BiPdLa (space group #194) by r2SCAN+rVV10 => Bader volume averaged over La sites 23.1 Å3, Bader volume averaged over Pd sites 24.3 Å3, Bader volume averaged over Bi sites 31.5 Å3
PuCe3O7 (space group #63) by r2SCAN+U => Bader volume averaged over Ce sites 17.1 Å3, Bader volume averaged over Pu sites 16.9 Å3, Bader volume averaged over O sites 14.4 Å3